First-principles data

tungsten titanium oxide WTiO₄ (space group Cmmm, No. 65), (0 1 0)-oriented surface, t_film = 13.7 Å by LDA -> mean density of states in a window of roughly ±0.2 eV centred on EF 0.624 states/eV per atom
Ti₂VC₂N(1 1 0) slab (space group I4mm, No. 107), t_film = 6.3 Å by PBEsol -> mean density of states in a window of roughly ±0.2 eV centred on EF 0.347 states/eV per atom
rocksalt SnAs(0 0 1) slab (space group Fm3̄m, No. 225), t_film = 8.6 Å by PBE (remark: doubtful) -> mean density of states in a window of roughly ±0.2 eV centred on EF 0.633 states/eV per atom
WPdSi (space group Pnma), (010) surface, 5.5 Å film by PBE -> mean density of states in a window of roughly ±0.2 eV centred on EF 0.722 states/eV per atom
ThCr2Si2-type BaRh₂As₂(1 0 1) slab (space group I4/mmm, No. 139), t_film = 7.7 Å by r2SCAN -> mean density of states in a window of roughly ±0.2 eV centred on EF 0.257 states/eV per atom
C49 ZrSi₂(1 1 0) slab, t_film = 7.1 Å by LDA -> mean density of states in a window of roughly ±0.2 eV centred on EF 0.417 states/eV per atom
CoPt₂Cu intermetallic (space group Pmmm, No. 47), (1 1 0)-oriented surface, t_film = 8.6 Å by revPBE -> mean density of states in a window of roughly ±0.2 eV centred on EF 0.984 states/eV per atom, largest on-site spin moment 1.994 Bohr magnetons
chromium boride CrB₄ (space group Immm, No. 71), (1 1 0)-oriented surface, t_film = 7.3 Å by PBE (remark: doubtful) -> mean density of states in a window of roughly ±0.2 eV centred on EF 0.390 states/eV per atom
rhenium aluminum boride Re₂AlB₂ (space group Cmmm, No. 65) by LDA -> mean density of states in a window of roughly ±0.2 eV centred on EF 0.300 states/eV per atom
ordered Ba₀.₅Ca₀.₅(1 1 0) slab (space group Pm3̄m, No. 221), t_film = 19.6 Å by PBEsol -> mean density of states in a window of roughly ±0.2 eV centred on EF 1.672 states/eV per atom
barium yttrium arsenide BaYAs (space group I4/mmm, No. 139), (1 0 0)-oriented surface, t_film = 8.9 Å by PBE -> mean density of states in a window of roughly ±0.2 eV centred on EF 1.066 states/eV per atom
hcp Hf(0001) slab, t_film = 12.6 Å by PBEsol -> mean density of states in a window of roughly ±0.2 eV centred on EF 1.147 states/eV per atom
YTaC2 (space group R-3m), (10-10) surface, 5.6 Å film by r2SCAN -> mean density of states in a window of roughly ±0.2 eV centred on EF 0.477 states/eV per atom
HfTaN2 (space group P-6m2), (11-20) surface, 9.1 Å film by PBE -> mean density of states in a window of roughly ±0.2 eV centred on EF 0.477 states/eV per atom
MnP-type NiSi(1 0 0) slab, t_film = 13.0 Å by vdW-DF-C09 -> mean density of states in a window of roughly ±0.2 eV centred on EF 0.443 states/eV per atom
ordered Zr₀.₅Ti₀.₅Si (space group Pmn2₁, No. 31) by AM05 -> mean density of states in a window of roughly ±0.2 eV centred on EF 0.298 states/eV per atom
Al, (311) surface slab, roughly 11 angstroms thick by RPBE -> mean density of states in a window of roughly ±0.2 eV centred on EF 0.422 states/eV per atom
SrIn₂ intermetallic (space group P6₃/mmc, No. 194), (101̄0)-oriented surface, t_film = 8.7 Å by RPBE+D3 -> mean density of states in a window of roughly ±0.2 eV centred on EF 0.840 states/eV per atom
MgCuAl2, (001) film, about 11 Å thick, with Ga for the outermost Al by r2SCAN+D4 (remark: doubtful) -> mean density of states in a window of roughly ±0.2 eV centred on EF 0.446 states/eV per atom
GeBi₂SeTe₃ (space group R3m, No. 160), ultrathin sheet, 1L by rev-vdW-DF2 (remark: doubtful: the k-mesh, or the interpolation on it, may be too coarse) -> mean density of states in a window of roughly ±0.2 eV centred on EF 0.195 states/eV per atom
Ni2MnGa (space group I4/mmm) by PBE -> mean density of states in a window of roughly ±0.2 eV centred on EF 0.431 states/eV per atom, mean Fermi speed 4.624 10⁵ m/s, spin polarisation near the Fermi level 8.81 %, largest on-site spin moment 3.210 Bohr magnetons; vs observed: Ni2MnGa (phase not stated): ordered moment 2.8 μB (for Mn, 100 K, polarised neutron diffraction)
bcc In(1 1 0) slab, t_film = 10.8 Å by optB88-vdW (remark: doubtful) -> mean density of states in a window of roughly ±0.2 eV centred on EF 0.490 states/eV per atom
niobium iron selenide Nb₄FeSe₈ (space group C2/m, No. 12), ultrathin sheet, 2-layer-thick film by LDA (remark: doubtful) -> mean density of states in a window of roughly ±0.2 eV centred on EF 0.474 states/eV per atom
Ni2In3 (space group P-3m1), (0001) surface, 10.6 Å film by PBE -> mean density of states in a window of roughly ±0.2 eV centred on EF 0.455 states/eV per atom